Simulation summary

HSE06 predicts that the (30-1) Cd2Zn2TeSe3 surface (C2) (outermost layer Cd2Zn2TeSe3, subsurface Cd2Zn2TeSe3, from the bulk band edges) has an ionization potential of 6.0 eV.

r2SCAN predicts that the (101) Ba3TiO5 surface (I4/mcm) (outermost layer a half layer of O, subsurface O and Ba, from the bulk band edges) has an ionization potential of 4.3 eV.

HSE06 predicts that a (100) slab of BiMnO(AsO4) (P-1) (outermost layer BiO, subsurface O, from the bulk band edges) has an ionization potential of 5.6 eV.

r2SCAN+rVV10 gives the (010) Na3GeTe3 surface (P21/c) (outermost layer Na, subsurface Te and Na, from the bulk band edges) an ionization potential of 4.5 eV.